{"compound": "V3Sn", "space_group": "Cmcm", "system": "(001) surface, V3Sn termination above V3Sn", "method": "DFT-r2SCAN", "surface energy [J/m²]": 1.71}
{"compound": "Cd4BeS5", "space_group": "I-4", "system": "S on Cd's site, in the growth that favours it most", "method": "r2SCAN with HSE06 band edges", "remark": "further charges may be stable", "formation energy with Fermi level in mid gap [eV]": 1.80}
{"compound": "Ba9La2S12", "space_group": "C2/m", "system": "(110) surface, S termination above Ba, S, Ba, S and Ba, from the bulk band edges", "method": "DFT-HSE06", "ionization potential [eV]": 5.20}
{"compound": "Sr4AlNbO8", "space_group": "P21/c", "system": "(001) surface, Sr termination above O, from the bulk band edges", "method": "DFT-HSE06", "ionization potential [eV]": 4.18}
{"compound": "C4H16I4N2O2Pb", "space_group": "P21/c", "system": "(010) surface, H termination above HI", "method": "r2SCAN+rVV10", "outer atoms move out from slab middle (H) [Å]": -1.00}
{"compound": "Ba2ScO3F", "space_group": "I4mm", "system": "O on F's site", "method": "r2SCAN with HSE06 band edges", "remark": "further charges may be stable", "emission width at 300 K (electron capture at charge 0) [eV]": 0.59}
{"compound": "ScZr3N", "space_group": "Pm-3m", "system": "(100) surface, Zr2N termination above ScZr and, on the other side, ScZr termination above Zr2N", "method": "DFT-r2SCAN", "mean surface energy [J/m²]": 1.58, "mean tensile surface stress averaged over directions [N/m]": 2.7}
{"compound": "InPS4", "space_group": "I-4", "system": "sulfur interstitial, in the growth environment that most promotes this defect", "method": "r2SCAN with HSE06 band edges", "formation energy with Fermi level at valence band top (charge +2) [eV]": -0.46, "formation energy with Fermi level at valence band top (charge +1) [eV]": 0.23, "formation energy with Fermi level at valence band top (charge 0) [eV]": 1.01, "formation energy with Fermi level at valence band top (charge -1) [eV]": 4.19, "formation energy with Fermi level at valence band top (charge -2) [eV]": 6.79}
{"compound": "HfTiAs2", "space_group": "P63mc", "system": "(0001) surface, ending in half a plane of As over Ti", "method": "DFT-r2SCAN", "work function [eV]": 4.99}
{"compound": "C8H20Cl4N2Pb", "space_group": "P21/c", "system": "substitutional sulfur impurity at the chlorine site, Wyckoff 4e, x = 0.04, y = 0.69, z = 0.22, equilibrated with the competing phases the compound would decompose into", "method": "r2SCAN+rVV10 with HSE06 band edges", "remark": "further charges may be stable; By its imaginary polar vibration the perfect crystal would distort at 0 K, and these numbers are for the undistorted form", "formation energy with Fermi level at valence band top (charge +1) [eV]": 0.87, "formation energy with Fermi level at valence band top (charge 0) [eV]": 0.70, "formation energy with Fermi level at valence band top (charge -1) [eV]": 2.41}
{"compound": "carbon", "space_group": "Fd-3m", "system": "substitutional sulfur dopant", "method": "DFT-HSE06", "remark": "shallow levels aren't counted", "highest stable charge [e]": 2, "lowest stable charge [e]": -1}
{"compound": "K2LiAlP2", "space_group": "Ibam", "system": "substitutional barium impurity at the potassium site", "method": "r2SCAN with HSE06 band edges", "remark": "further charges may be stable", "emission width at 300 K (hole capture at charge 0) [eV]": 0.31}
{"compound": "La2Zn2SbAsO2", "space_group": "P4mm", "system": "(102) surface, O termination above Zn and Sb and, on the other side, Zn termination above O and As", "method": "DFT-r2SCAN", "mean surface energy [J/m²]": 0.60, "filled surface states above valence top [eV]": 0.33, "mean tensile surface stress averaged over directions [N/m]": 1.0}
{"compound": "Eu2Br5", "space_group": "P21/m", "method": "r2SCAN+rVV10", "volume [Å³ per atom]": 31.4}
{"compound": "Gd2S3-type yttrium sesquioxide", "space_group": "Pnma", "system": "substitutional sulfur impurity at the oxygen site, direct coordinates 0.03 0.25 0.39, Wyckoff symbol 4c", "method": "DFT-HSE06", "remark": "further charges may be stable", "transition level above valence band (+4/+2) [eV]": 1.19, "transition level below conduction band (+4/+2) [eV]": 3.09, "transition level above valence band (+2/0) [eV]": 1.39, "transition level below conduction band (+2/0) [eV]": 2.89}
{"compound": "Cu2NbSe4", "space_group": "P-42m", "method": "r2SCAN+rVV10", "formation energy [eV per atom]": -0.49}